With rMS-RPBEl, we obtain for Sc3Al2As3Se3 (space group Pmm2) a directional harmonic mean hole mass ⟨1/mh*⟩⁻¹ of 1.380 m0 and an energy of mixing ΔE_mix (reference states: Al5As3Se3 and Sc5As3Se3, both in space group Pmm2) of 12.99 meV atom⁻¹.
With v2-sregTM, we obtain for At2 Cd1 (space group C2/m, monoclinic) (remark: doubtful) a directional harmonic mean hole mass ⟨1/mh*⟩⁻¹ of 0.657 m0.